According to DD-r2SCAN, Cu<sub>Hf</sub> in monoclinic hafnium dioxide (P2<sub>1</sub>/c, #14) (spin-polarized, total moment 1 μB at charge state 0 and 2 μB at charge state -1, not the lowest-energy structure but a metastable one at charge state -1) (remark: the same atoms are lower as another defect; such values missed their lab check) has an E(q = 0, R<sub>eq</sub> of q = -1) − E(q = 0, R<sub>eq</sub> of q = 0) of 1.13 eV, a Huang–Rhys factor S for relaxation in charge state 0 from the geometry of charge state -1 of 25, an effective vibrational energy ħΩ of the charge 0 state along the 0/-1 configuration coordinate of 40 meV, an E(q = -1, R<sub>eq</sub> of q = 0) − E(q = -1, R<sub>eq</sub> of q = -1) of 1.22 eV, a Huang–Rhys factor S for relaxation in charge state -1 from the geometry of charge state 0 of 28 and an effective vibrational energy ħΩ of the charge -1 state along the 0/-1 configuration coordinate of 38 meV.